* zinc-blende CdSe [F-43m], -1.5% uniaxial strain along [111]: Stillinger-Weber (force field) strain energy per atom 1.721 meV per atom, stress along the uniaxial loading direction (positive for tension) -1.323 GPa
* GeHfO3 [R3m]: DFT-PBEsol (remark: without LO-TO splitting) highest phonon wavenumber at q = 0 (without LO–TO splitting) 649 cm⁻¹